Computed values

With r2SCAN+rVV10//rev-vdW-DF2, we obtain for the reaction Rh(EtCp)(CO)2(g) + 5/4 O2(g) → Rh(s) + cyclo[C(CHCH3)CHCHCHCH](g) + 2 CO2(g) + 1/2 H2O(g) (remark: this method missed its lab check, putting depositions too far uphill) an electronic reaction energy of -4.91 eV, a reaction free energy with each gas at 1 bar (200 °C) of -5.66 eV, a reaction free energy with each gas at 1 bar (300 °C) of -5.81 eV and a reaction free energy with each gas at 1 bar (400 °C) of -5.96 eV.